Calculated properties

Formula, Symmetry, System, Functional, Re magnetic moment in the lowest-energy configuration [Bohr magnetons], ΔV_rel (ground state) [Å3], Closest Re-B contact in the lowest-energy structure [Å]
niobium diboride, No. 191, interstitial rhenium (Re_{i}) diffusion, r²SCAN, 0, 26.5, 2.00